Q: What does PBEsol give for the anatase polymorph of TiO2 with 1 La and 1 Sb incorporated substitutionally at Ti sites for every 16 formula units (most stable configuration found, cell and ions fully relaxed, P1 symmetry, ideal anatase axes (a ≤ b), single-domain response at fixed strain, T = 0 K) (remark: the same calculation in r2SCAN+rVV10 missed its lab check; functionals give different space groups; the cell is polar, so this may be a frozen ferroelectric's response)?
A: The lowest principal static permittivity is 23.9, the middle principal static permittivity is 41.4 and the highest principal static permittivity is 61.6.

Task: estimate the r2SCAN+rVV10 result for an N atom (bonded to 2 C and Ta) of intact adsorbed Ta(NtBu)(NEt2)3 on bare (0001) surface of α-Al2O3 (adsorbed at an areal density of 0.73/nm²) (remark: partly dissociated, with a bond stretched by over 18%).
Answer: shortest bond length N-C 1.46 Å, longest bond length N-C 1.48 Å, bond length N-Ta 1.97 Å and height above the adsorbate-free surface's top heavy atom 3.8 Å

Task: estimate the r2SCAN+rVV10 result for a slab model of the monoclinic Hf0.5Zr0.5O2 (001) surface (P21/c, free-standing, 6 cation layers) (3 H2O adsorbed on each side of the slab per 27 Å² cell, alternating Hf and Zr cation planes) (remark: not checked against measurements; some molecules are loosely bound and turn easily; sensitive to the arrangement of H; the k-mesh can miss a band edge).
Answer: ionisation energy (face with the higher vacuum level) 7.18 eV, electron affinity (face with the higher vacuum level) 2.75 eV and electron affinity (face with the lower vacuum level) 1.60 eV

Q: What does HSE06 give for N_{O}-Al_{La} in hexagonal lanthanum oxide [P-3m1, #164] (charge +2, spin 1/2, on the O site with 4 La at a mean 2.39 Å, about C1 symmetry, nucleus: Al with 3 O at 1.78 Å and 1 N at 1.94 Å, part of the defect, 1.94 Å from the atom with the most spin) (remark: the isotropic part lacks core polarization)?
A: The isotropic ²⁷Al hyperfine coupling a is -25.4 MHz and the axial ²⁷Al hyperfine coupling b (A∥ = a + 2b) is 1.46 MHz.

Q: What does ωB97X-D3(BJ) give for the formation of Sn(SiHClCH3)(CH3)3 from Sn(CH3)4 and SiHCl via gas-phase insertion?
A: The Hirshfeld charge on the Sn in the product is 0.40 e and the Hirshfeld charge on the Si in the product is 0.23 e.

Task: estimate the r2SCAN molecular dynamics result for the recoil ejection of Ga from the surface of β-Ga2O3(010) (clean, reconstructed surface) (Ga sitting 0.29 Å below the top atom, 4-fold coordinated to substrate O, kicked straight out along the normal, lateral cell area 1.37 nm², 0 K) (remark: not checked against measurements; it probably comes clear as an ion, and the cost of making it neutral is counted).
Answer: outward kinetic energy left to the Ga once it has escaped (estimated after a recoil of 14.6 eV) 0.94 eV

Task: estimate the rev-vdW-DF2 result for the band of the rock of CH3 bonded to C (mixed with the C-C stretch of CH3 bonded to C; rock of CH3 bonded to N; the lower in wavenumber of 2 such; 3 modes per cell) at the reacting site after the step Si-H* + Hf(NEtMe)4 → Si-Hf(NEtMe)3* + HNEtMe on Si(100)-(2×1), with one H on each dimer atom (1.2 nm² cell) (remark: the product may have lower forms).
Answer: harmonic wavenumber (intensity-weighted mean) 1048 cm-1

Task: estimate the LAK on r2SCAN geometries result for cubic ZnS (F-43m) doped with Al on 6.25% of the Zn sites (1.6×10²¹ cm⁻³) (regularly spaced neutral dopants, constrained to the pristine r2SCAN cell, no SO coupling) (remark: the same calculation in HSE06 missed its lab check; the Fermi level is uncertain; the sampled k-points may miss some valleys).
Answer: Fermi level above the valence band edge 4.295 eV and rise of the absorption edge 1.253 eV

Q: What does HSE06 ΔSCF give for a Ga atom (bonded to 3 N at 1.87 to 1.89 Å; 3.2 Å from the defect's centre; 1.1 Å into the GaN from the interface at the Ga face (0001) of GaN) at an O vacancy with added H (charge +1; 0.9 Å into the amorphous SiO2 from the interface at the Ga face (0001) of GaN) in a stack of SiO2 on the polar planes of GaN (remark: atoms' shifts narrowly missed their lab check; one small model of the interface)?
A: The core-level Ga 2p binding-energy shift (relative to the same atom without the defect) is 0.71 eV.

Task: estimate the HSE06 result for F at a regular Si–Si bond near the interface of SiO2 on relaxed (unstrained) Si0.25Ge0.75(001) (d_int = 0.7 Å (in Si0.25Ge0.75, from interface #2)) (remark: one site in one model; one charge is only metastable; the passivant doesn't stay bonded at the defect; the defect moves or rebonds away from this site; this method missed its lab check).
Answer: transition level above valence band of Si0.25Ge0.75 (0/-1) -0.14 eV

Task: estimate the PBEsol ΔSCF on r2SCAN+rVV10 geometries result for a C atom (in C2H6Si; bonded to 3 H and Si, and to Ta of the surface) of reacted SiMe3Cl (split into C2H6Si (on Ta), CH3 (on Ta) and Cl (on Ta)) on bare θ-TaN(0001), ending in Ta (coverage 1.12 per nm²) (remark: its lab check passed, but had no case like this; the surface is metastable, as it has a lower form; other products may be lower).
Answer: core-level C 1s binding energy (from the Fermi level, calibrated to one measured line) 283.91 eV

Q: What does r2SCAN give for the point defect Ar_{i} in hexagonal tungsten carbide [P-6m2, #187] (other low-energy position, Ar in place of a host C pushed off-site, Ar neighbors W ×6 and C ×3, Ar offset 0.43 Å from the nearest regular C lattice site)?
A: The shortest Ar-W distance is 2.16 Å and the shortest Ar-C distance is 2.31 Å.

Q: What does r2SCAN on HSE06 geometries give for the point defect Pd_{Ti} in rutile titanium dioxide [P4_2/mnm, #136] (charge +1, spin 1/2, about C1 symmetry, nucleus: Ti with 6 O at 1.89 to 2.04 Å, 4.57 Å from the atom with the most spin) (remark: not checked against measurements; a lower, rearranged state exists)?
A: The quadrupole coupling eQVzz/h of ⁴⁷Ti is -15.9 MHz.

Q: What does r2SCAN on HSE06 geometries give for Ca_{Ga}-Al_{Ga} in wurtzite gallium nitride [P6_3mc, #186] (charge 0, spin 1/2, about C1 symmetry, nucleus: Ca with 4 N at 2.20 to 2.26 Å, part of the defect, 2.26 Å from the atom with the most spin)?
A: The quadrupole coupling eQVzz/h of ⁴³Ca is -2.67 MHz and the net spin on the atom (in its Voronoi cell) is 0.037 electrons.

Task: estimate the r2SCAN result for polar orthorhombic (Pca21) HfO2 with uncompensated vacancies on 3.12% of the O sites ((111) film at 0% biaxial strain, Hf32O62 cell, uniform polarization reversal with oxygen crossing the cation planes, through Pbcm) (remark: not checked against measurements).
Answer: switching barrier 168.3 meV per formula unit, energy of the reversed state relative to the start, with the dopants left in place 0.0 meV per formula unit and spontaneous polarization (half the charge switched along c) 68.2 μC/cm²

Task: estimate the optB88-vdW//rev-vdW-DF2 result for SiClF3* → SiF3* + Cl* on Si-terminated HfSi(210) (b < c < a) (remark: the same calculation in rev-vdW-DF2 missed its lab check).
Answer: activation barrier from the adsorbed reactant 0.20 eV and energy of the transition state relative to the gas-phase reactant -0.34 eV